C$_{16}$H$_{48}$Si$_{8}$ (space group #2)
functional: r2SCAN+rVV10 shifted to the HSE06 gap
RI (long-wavelength limit): 1.73
optical dielectric constant: 2.99
index of refraction at 589 nm: 1.77
double refraction at long wavelengths: 0.056
Δn at 589 nm: 0.070
Abbe number V$_{d}$: 27

KPuP$_{2}$O$_{8}$ (space group #12)
functional: r2SCAN shifted to the HSE06 gap
RI (long-wavelength limit): 1.87
optical dielectric constant: 3.51
index of refraction at 589 nm: 2.07
double refraction at long wavelengths: 0.070
Δn at 589 nm: 0.209
direct absorption edge (α = 1 μm⁻¹): 2.25 eV

GaScMgS$_{4}$ (space group #62)
functional: r2SCAN shifted to the HSE06 gap
RI (long-wavelength limit): 2.35
optical dielectric constant: 5.52
index of refraction at 589 nm: 2.47
double refraction at long wavelengths: 0.094
Δn at 589 nm: 0.124
Abbe number V$_{d}$: 14

RhTeI (space group #11)
functional: r2SCAN+rVV10 shifted to the HSE06 gap
RI (long-wavelength limit): 3.59
optical dielectric constant: 12.9
index of refraction at 589 nm: 4.33
double refraction at long wavelengths: 0.516
Δn at 589 nm: 1.540
direct absorption edge (α = 1 μm⁻¹): 1.43 eV